Computed values

shorted capacitor of tetragonal (P42/nmc) ZrO2 (100) between O-ended IrO2(100) electrodes, 8 cation planes thick, clamped to the polar phase's lattice, pseudocubic indices, fourfold axis in the plane along the polar phase's long axis, rutile IrO2 strained to fit the film, single domain / r2SCAN+rVV10 (remark: the same calculation in HSE06 missed its lab check) / electron barrier (mean of both interfaces) 2.46 eV / hole barrier (mean of both interfaces) 2.08 eV
diamond cubic Si in Fd-3m, pair made of a substitutional platinum dopant and a substitutional selenium dopant, net spin 0 μB at charge +2 and 1 μB at charge +1 / HISS (remark: such values missed their lab check) / emission width at 0 K (electron capture at charge +2) 0.13 eV / emission width at 0 K (hole capture at charge +1) 0.13 eV
rhombohedral LiO3Ta in R3c, LiNbO3-type structure, in biaxial tension in (11-20), equal strains in the plane, free along its normal / r2SCAN (remark: past the first instability in r2SCAN) / volume change (at 16.5% biaxial strain) 24.3 % / volume change (at 17% biaxial strain) 24.9 % / volume change (at 18% biaxial strain) 26.1 %
hydroxylated α-Al2O3(1-102), with 4.1 terminal OH and 4.1 bridging OH per nm², after adsorbing 4.9 HF per nm², reaction HF(g) → HF(surface, split or whole), 1.22 nm² cell / rev-vdW-DF2//r2SCAN+rVV10 (remark: not checked against measurements; the starting surface has a lower form) / mean reaction energy (from zero up to this coverage) -2.00 eV / mean reaction energy (from 3.3 per nm² up to this coverage) -1.58 eV
Σ9 (114) twin boundary in B20 CoSi / r2SCAN (remark: not checked against measurements) / work of cleaving the perfect crystal on the boundary's planes 4.55 J/m²
gas-phase ligand exchange Rh(MeCp)(chd) + Al(CH3)3 → Rh(CH3)(chd) + Al(MeCp)(CH3)2, chd: 1,3-cyclohexadiene / ωB97X-D3(BJ) / transition-state entropy at 298 K and 1 bar (relative to the separated reactants, singlet path, step 1 of 2) -205.6 J/(mol K) / zero-point contribution to the transition-state enthalpy (relative to the separated reactants, singlet path, step 1 of 2) 5.5 kJ/mol
SiH3CH3 on NiSi(111) (Ni/Si termination) precovered by N,N′-diisopropylacetamidinate at 1.3 per nm², 1.54 nm² cell, iPr-amd: N,N'-diisopropylacetamidinate / RPBE//rev-vdW-DF2 (remark: the same calculation in rev-vdW-DF2 missed its lab check on clean surfaces; an adsorbed state may be short-lived; the clean surface's cell may differ in width) / change in adsorption energy from the clean surface (positive if weaker) 0.13 eV
pristine β-Si3N4(0001), Si atom (in C4H9Si; bonded to 4 C) of reacted SiMe4 (split into C4H9Si (on Si) and 3 × H (on N)), coverage 0.67 per nm² / r2SCAN+rVV10 (remark: the surface is metastable, as it has a lower form; other products may be lower) / shortest bond length Si-C 1.88 Å / longest bond length Si-C 1.92 Å / height above the adsorbate-free surface's top heavy atom 1.9 Å
In dangling bond on an In atom backed by two As and two O, near the interface of Al2O3 with In-terminated InAs(001), 1.0 Å into the InAs from interface 1, the upper cation-terminated (001) face of InAs against Al2O3, Fermi level at the VBM of InAs, against H2 molecules / HSE06 (remark: one site in one model; not converged with the cell's size; not checked against measurements) / formation energy from the H-passivated site (charge +1) -1.90 eV
Zn-doped InSb (F-43m, 9.0×10²⁰ cm⁻³, 6.25% of In sites substituted), periodic array of neutral dopants, at the undoped r2SCAN+rVV10 lattice, no spin-orbit coupling / HSE06 on r2SCAN geometries (remark: this method missed its lab check) / computed change in the band gap (undoped host with as many holes in jellium) -0.018 eV / rise of the absorption edge (undoped host with as many holes in jellium) 0.593 eV / optical effective mass (undoped host with as many holes in jellium) 0.394 m_e / unscreened plasma energy (undoped host with as many holes in jellium) 1.78 eV
amorphous In-Ga mixed oxide with a molar In-to-Ga ratio of 1:5, O atom (bonded to 3 Ga; 2.46 Å from the defect) at interstitial H (charge +1; as a hydroxyl; nearest metals Ga at 2.4 Å, Ga at 2.5 Å, Ga at 2.6 Å, Ga at 3.0 Å and Ga at 3.4 Å) / LAK on r2SCAN geometries (remark: such values missed their lab check; a learned potential made the glass) / quadrupole coupling C_Q of ¹⁷O 6.72 MHz
polar orthorhombic HfO2 (space group 29) with cation-site In at 6.25% and compensating O vacancies on 1.56% of the O sublattice, (001) film at +2% biaxial strain, one quasi-random Hf30In2O63 cell, lowest unconstrained path found for polarization reversal in 32 formula units / HSE06 on r2SCAN+rVV10 geometries (remark: not checked against measurements; the path passes a structure below both polar states; its saddle is one of uniform reversal) / switching barrier 12.2 meV per formula unit
B1 MgO, pair made of lithium replacing magnesium and nitrogen replacing oxygen, charge +3, spin 1/2, about Cs symmetry, nucleus: O with 1 N at 1.36 Å and 4 Mg at 2.13 to 2.41 Å, 1.36 Å from the atom with the most spin, mean of 2 alike / HSE06 / net p spin on the atom (in its PAW sphere) 0.121 electrons
rutile TiO2 in P42/mnm, Mn on Ti's site, net spin 4 μB at charge +1 and 3 μB at charge 0 / DD-r2SCAN (remark: the same atoms are lower as another defect; depends on the cell's size; the host also self-traps holes; such values missed their lab check) / vertical photoionization energy (hole release from charge +1) 1.52 eV
ZrO2 with the monoclinic P21/c structure, Sc acceptors on 12.5% of the cation sublattice, O-site vacancies (3.12%) providing charge compensation, clamped to the polar phase's (001) plane at -2% biaxial strain, in its own lowest orientation, one quasi-random Zr28Sc4O62 cell / r2SCAN (remark: not checked against measurements; the polar phase is strongly distorted) / energy relative to the polar Pca21 film -24.4 meV per formula unit
amorphous phase of SnO2, reaction Sn-O + H2O → Sn-OH + H-O of one molecule with one Sn-O bond, at one 2.22 Å bond picked as typical, with the attacked Sn bonded to 7 O, and the leaving O to 3 Sn at angles of 113° and 139° to the bond / transition-state theory on r2SCAN+rVV10 (remark: not checked against measurements; a learned potential made the glass; other bonds change too; the attacked bond doesn't fully break; no tunnelling or back reaction) / log10 of the prefactor in s⁻¹ (including the zero-point term, 25 °C) 12.9 / log10 of the prefactor in s⁻¹ (including the zero-point term, 400 °C) 13.2 / log10 of the prefactor in s⁻¹ (including the zero-point term, 900 °C) 13.4